First-principles data

Task: estimate the r²SCAN-D4//ωB97X-D3(BJ) result for the gas-phase dissociative electron attachment e⁻ + Mo(NtBu)H → Mo(NtBu)⁻ + H (remark: not checked against measurements).
Answer: thermodynamic threshold energy at 0 K 2.35 eV

Task: estimate the CCSD(T)//ωB97X-D3(BJ) result for the gas-phase dissociative ionization e⁻ + BMe2(OSiH3) → BMe2⁺ + SiH3O + 2 e⁻ (remark: not checked against measurements).
Answer: thermodynamic threshold energy at 0 K 12.56 eV

Q: What does CCSD(T)//ωB97X-D3(BJ) give for the gas-phase ion-pair formation e⁻ + Si(NMe2)(OEt) → Si(NMe2)⁺ + OEt⁻ + e⁻ (remark: not checked against measurements)?
A: The thermodynamic threshold energy at 0 K is 9.37 eV.

Task: estimate the r²SCAN-D4//ωB97X-D3(BJ) result for the gas-phase dissociative ionization e⁻ + Hf(iPr)Cl3 → HfCl3 + iPr⁺ + 2 e⁻ (remark: not checked against measurements).
Answer: thermodynamic threshold energy at 0 K 10.23 eV

Q: What does CCSD(T)//ωB97X-D3(BJ) give for the gas-phase ion-pair formation e⁻ + SiF(NMe2) → Si(NMe2)⁺ + F⁻ + e⁻ (remark: not checked against measurements)?
A: The thermodynamic threshold energy at 0 K is 9.38 eV.

Q: What does ωB97M-V//ωB97X-D3(BJ) give for the gas-phase ion-pair formation e⁻ + TaCl4(acac) → TaCl4⁺ + acac⁻ + e⁻ (acac: acetylacetonato) (remark: not checked against measurements)?
A: The thermodynamic threshold energy at 0 K is 8.79 eV.

Task: estimate the r²SCAN-D4//ωB97X-D3(BJ) result for Cl⁻ formation from gaseous NiCl2(PH3) by electron-induced ion-pair dissociation, leaving NiCl(PH3)⁺ (remark: not checked against measurements; an electronic state is unsure).
Answer: thermodynamic threshold energy at 0 K 7.71 eV

Q: What does ωB97M-V//ωB97X-D3(BJ) give for the gas-phase DEA channel BF2(OH) + e⁻ → BF2 + OH⁻ (remark: not checked against measurements)?
A: The thermodynamic threshold energy at 0 K is 4.77 eV.

Task: estimate the r²SCAN-D4//ωB97X-D3(BJ) result for the gas-phase dissociative ionization e⁻ + CFBr2I → CBr2I + F⁺ + 2 e⁻.
Answer: thermodynamic threshold energy at 0 K 21.78 eV

Q: What does PBE0-D3(BJ)//ωB97X-D3(BJ) give for the gas-phase dissociative ionization e⁻ + CF2=CFCH=CH2 → CF2CFCHCH⁺ (rearranged) + H + 2 e⁻ (parent molecule: 1,1,2-trifluoro-1,3-butadiene)?
A: The thermodynamic threshold energy at 0 K is 11.83 eV.

Q: What does CCSD(T)//ωB97X-D3(BJ) give for the capture of a free electron by vapor-phase RuF(CO)3 with dissociation to RuF(CO)2⁻ + CO (remark: not checked against measurements)?
A: The thermodynamic threshold energy at 0 K is -1.74 eV.

Task: estimate the PBE0-D3(BJ)//ωB97X-D3(BJ) result for the gas-phase dissociative electron attachment e⁻ + GeF4(PMe3) → GeF3(PMe3) + F⁻ (remark: not checked against measurements).
Answer: thermodynamic threshold energy at 0 K 1.81 eV